Calculated properties

Q: What does r2SCAN give for monoclinic sodium antimony disulfide [C2/c, monoclinic]?
A: The net moment is 0.00 μB/atom.

Task: estimate the rev-vdW-DF2 result for rubidium chlorate [R3m, rhombohedral].
Answer: net moment 0.00 μB/atom

Task: estimate the r2SCAN+U result for LiFeIn4O8 [F-43m].
Answer: net moment 0.00 μB/atom

Q: What does r2SCAN+U give for Mn<sub>2</sub>OCl<sub>2</sub> [I4/mmm, tetragonal]?
A: The net moment is 0.00 μB/atom.

Task: estimate the r2SCAN+rVV10 result for RbOH·4H<sub>2</sub>O [Amm2, orthorhombic].
Answer: net moment 0.00 μB/atom

Q: What does r2SCAN give for Au<sub>3</sub>In<sub>8</sub>Pb [Pm-3m, cubic]?
A: The net moment is 0.00 μB/atom.

Task: estimate the HSE06 result for manganese sulfide [P6<sub>3</sub>mc, hexagonal].
Answer: net moment 0.00 μB/atom

Q: What does r2SCAN give for LuFe<sub>4</sub>Ge<sub>2</sub> [Pnnm, orthorhombic]?
A: The net moment is 1.38 μB/atom.